Computed values

crystal  space group  system  functional  remark  substitution energy E_sub [eV]
potassium gold silver oxide (K2AuAgO4)  No. 6  Cu dopant on an Ag site (CuAg), site fraction 1/4  r2SCAN+D3(BJ)-ATM  -  -1.4
Sc4GeAsTe2  No. 10  Sb dopant on an As site (SbAs), site fraction 1/4  PET-MAD-S 1.6 (machine-learned potential)  -  1.1
calcium titanium antimonide (CaTiSb2)  No. 166  Ga dopant on a Ti site (GaTi), site fraction 1/7  BEEF-vdW  doubtful: it includes the strain energy of another functional's geometry  1.5
cesium potassium gold antimonide (CsK2Au3Sb2)  No. 166  Na dopant on a Cs site (NaCs), site fraction 1/4  hybrid DFT (HSE06)  doubtful: it includes the strain energy of another functional's geometry  0.7